Calculated properties

According to r2SCAN+rVV10, Pt_{i} in galena (PbS) (Fm-3m, No. 225) has a Bader charge of the Pt atom (defect charge 0) of -0.31 e.
According to r2SCAN meta-GGA, Pt_{Ta} in ferroelectric TaLiO3 (R3c, No. 161) has a Bader charge of the Pt atom (defect charge -3) of 1.06 e.